DFT-r2SCAN run on Li2O6SnTe (Pnn2) finished: hole effective mass in the heaviest direction = 9.00 mₑ, splitting between the top two valence bands at the VBM = 0.23 eV, closest approach in energy of the next band to the lowest conduction band in the vicinity of the CBM = 1.59 eV, minimum splitting between the top two valence bands near the VBM = 0.10 eV, splitting between the spin-up and spin-down conduction band minima = 0.00 eV, absolute VBM offset between spin channels = 0.00 eV
DFT-r2SCAN run on Pb2HgBr6 (C2/m) finished: hole effective mass in the heaviest direction = 2.04 mₑ, splitting between the top two valence bands at the VBM = 0.18 eV, closest approach in energy of the next band to the lowest conduction band in the vicinity of the CBM = 0.93 eV, minimum splitting between the top two valence bands near the VBM = 0.00 eV, larger of mean m_e* and mean m_h* at the r²SCAN level = 2.31 mₑ, average effective mass m* of the heavier carrier relative to that of the lighter carrier, calculated with r²SCAN = 1.36